## Zr6Si2Al (space group P-62m)
r²SCAN results
density ρ: 5.721 g/cm3
average nearest-neighbor distance ⟨dNN⟩: 2.818 Å
a: 7.448 Å
c-axis lattice parameter: 3.809 Å
average distance from the Si site to its 9 nearest neighbors: 2.894 Å

## Mg2TaN3 (space group Cmc21)
r²SCAN results
density ρ: 5.705 g/cm3
average nearest-neighbor distance ⟨dNN⟩: 1.974 Å
a: 10.12 Å
cell length b: 5.941 Å
c-axis lattice parameter: 5.257 Å
shortest interatomic distance involving Ta: 1.903 Å